First-principles data

wurtzite gallium nitride (space group P6₃mc, No. 186), Ga-site Os (Os_Ga), charge +3, spin 1, about C3v symmetry, nucleus: Ga with 4 N at 1.91 to 2.09 Å, 3.24 Å from the atom with the most spin, mean of 3 alike; DD-PBE0 on HSE06 geometries; ⁶⁹Ga quadrupole coupling constant 46.4 MHz; net unpaired spin inside the atomic Voronoi polyhedron 0.014 electrons